Calculated properties

compound & space group & functional & total magnetic moment per atom [μB/atom] \\
\hline
rhombohedral MgCaO$_{2}$ & #166 & DFT-r2SCAN & 0.00 \\
SrAlSn & P63mc & DFT (LDA) & 0.00 \\
orthorhombic InRbIBr & #62 & HSE06+D3 & 0.00 \\
rhombohedral Ba$_{3}$As$_{2}$O$_{8}$ & #166 & DFT-HSE06 & 0.00 \\
tetragonal Cu$_{2}$La$_{3}$O$_{4}$Se$_{2}$ & #139 & DFT-r2SCAN & 0.00 \\
rhombohedral BiLi$_{2}$SbSe$_{2}$S$_{2}$ & #166 & optB88-vdW & 0.00 \\
trigonal Ni$_{9}$Mg$_{2}$Ge$_{7}$ & #164 & DFT-PBEsol & 0.00 \\
rhombohedral Nb$_{4}$MgLi$_{2}$O$_{8}$ & #166 & DFT-HSE06 & 0.00 \\
LiInSi & F-43m & DFT-r2SCAN & 0.00 \\
BaLa4Si3O13 & P63 & DFT-r2SCAN & 0.00 \\
tetragonal MnUC$_{2}$ & #129 & DFT-r2SCAN & 0.00 \\
tetragonal Cd$_{2}$RuSb & #136 & DFT-r2SCAN & 0.00 \\
PaGeTe & P4/nmm & optB86b-vdW & 0.00 \\
cubic Nb$_{2}$TaHf & #225 & DFT-r2SCAN & 0.00 \\
rhombohedral Cu$_{2}$SbI$_{2}$ & #160 & HSE06+D3 & 0.00 \\
cubic Hf$_{3}$As$_{4}$ & #220 & DFT-HSE06 & 0.00 \\
tetragonal AuCu$_{2}$Zr$_{3}$Hf$_{3}$ & #107 & DFT-r2SCAN & 0.00 \\
trigonal AlZnCaGe$_{2}$ & #156 & DFT-r2SCAN & 0.00 \\
monoclinic TaTlO$_{3}$F$_{2}$ & #9 & DFT-HSE06 & 0.00 \\
trigonal Ta$_{2}$Hf$_{2}$C$_{2}$AsP & #156 & DFT-r2SCAN & 0.00 \\
orthorhombic GaAuS$_{2}$ & #43 & r2SCANh & 0.00 \\
monoclinic CsRbHfWB2O9 & Cc, no. 9 & DFT-r2SCAN & 0.00 \\
tetragonal Bi$_{3}$MnBaLi & #129 & r2SCAN+rVV10 & 0.00 \\
monoclinic SbTeSe & #12 & r2SCAN+rVV10 & 0.00 \\